Crystal, Space group, Method, Result
YNaP₄O₁₂, No. 14, DFT-r2SCAN, nearest neighbours (P–O) 1.48 Å; nearest neighbours (Y–O) 2.30 Å; nearest neighbours (Na–O) 2.35 Å
Ga₃NaK₂F₁₂, No. 166, DFT-r2SCAN, nearest neighbours (Ga–F) 1.83 Å; nearest neighbours (Na–F) 2.38 Å; nearest neighbours (K–F) 2.67 Å